DFT results

Crystal	Case	Theory	Result
the first transition state in the aqueous cleavage of the Si-O bond of Si(OSiH3)2(OCH3)-OSiH3 (a cluster model of SiO2) by F⁻	3 further explicit waters, etchant at 1 mol/L, associative path; at this point: Si-F forms	ωB97M-V/SMD//B3LYP-D4	Wiberg bond index of the Si–O bond to the leaving group 0.70; net atomic charge of the silicon centre from intrinsic atomic orbitals 1.90 e; intrinsic atomic orbital (IAO) charge of the departing oxygen -1.00 e; Si-F WBO (bond being formed) 0.15
second transition state in the aqueous cleavage of the Si-O bond of Si(CH2Cl)(OH)2-OSiH3 (a cluster model of a low-k film or a silane's monolayer) by HF with H3O⁺	3 further explicit waters, etchant at 1 mol/L, its parts already together, associative path; at this point: H transfer	ωB97M-V/SMD//B3LYP-D4	Wiberg bond index of the Si–O bond to the leaving group 0.45; net atomic charge of the silicon centre from intrinsic atomic orbitals 1.84 e; intrinsic atomic orbital (IAO) charge of the departing oxygen -0.92 e
the second transition state in the aqueous cleavage of the Si-O bond of Si(OH)F2-OSiH3 (a cluster model of SiO2) by HF with H3O⁺	3 further explicit waters, etchant at 1 mol/L, its parts already together, associative path; at this point: H transfer	ωB97M-V/SMD//B3LYP-D4	Wiberg bond index of the Si–O bond to the leaving group 0.47; net atomic charge of the silicon centre from intrinsic atomic orbitals 2.04 e; intrinsic atomic orbital (IAO) charge of the departing oxygen -0.91 e
first reaction intermediate formed when the HF2⁻ ion cleaves the Si-O bond of Si(OSiH3)2(OH)-OSiH3 (a model cluster for SiO2) in aqueous solution	3 further explicit waters, etchant at 1 mol/L, associative path; at this point: adduct	ωB97M-V/SMD//B3LYP-D4	Wiberg bond index of the Si–O bond to the leaving group 0.54; net atomic charge of the silicon centre from intrinsic atomic orbitals 1.89 e; intrinsic atomic orbital (IAO) charge of the departing oxygen -1.00 e; Wiberg bond index of the newly formed Si–F bond 0.45